DFT results

## delta-SnAu (P6_3/mmc, No. 194), cadmium at the gold position (CdAu), on 1 of 16 sublattice sites
DFT (r2SCAN) results
remark: doubtful
electronic DOS in a window of about ±0.4 eV centered on the Fermi energy: 0.325 states/eV per atom

## orthorhombic NiRu2Mo (Imm2, No. 44)
r²SCAN+rVV10 results
remark: doubtful: it includes the strain energy of another functional's geometry
enthalpy of formation: 0.09 eV/atom